ZrTaFeAl3 in R3m by HSE06 (remark: doubtful: the run may have ended in a false, metastable or unconverged electronic or spin state) -> lowest ω$_{opt}$(Γ) (< 0 if imaginary) -265.8 cm⁻¹
LiHgBr$_{3}$ in C2/m by r²SCAN+D3(BJ) -> lowest ω$_{opt}$(Γ) (< 0 if imaginary) 11.39 cm⁻¹
MgZn$_{2}$S$_{3}$ in Imm2 by r²SCAN -> lowest ω$_{opt}$(Γ) (< 0 if imaginary) 88.15 cm⁻¹, average κ$_{L}$ at 300 K 16.69 W/(m·K), mean κ$_{lat}$ of the monoisotopic crystal at T = 300 K 17.25 W/(m·K)
LaPt$_{4}$Zn in Cmmm by PBEsol -> lowest ω$_{opt}$(Γ) (< 0 if imaginary) 61.32 cm⁻¹
Nb6Cr in C2/m by r²SCAN -> lowest ω$_{opt}$(Γ) (< 0 if imaginary) 92.17 cm⁻¹
MgHfPtZn in F$\bar{4}$3m, under 5 GPa by optPBE-vdW -> lowest ω$_{opt}$(Γ) (< 0 if imaginary) 104.5 cm⁻¹
RbBe2F5 in C2, +2.25% shear strain between [001] and [010] by PBEsol -> lowest ω$_{opt}$(Γ) (< 0 if imaginary) 46.04 cm⁻¹, mean high-frequency relative permittivity 1.883, n$_{avg}$ (long-wavelength limit, mean over directions) 1.372; vs lab value: unstrained RbBe2F5 (phase not stated): refractive index = 1.332 (mean index)
Cd4HgTe5 in R3m, +3% shear strain between [11-20] and [0001] by PBEsol -> lowest ω$_{opt}$(Γ) (< 0 if imaginary) 17.66 cm⁻¹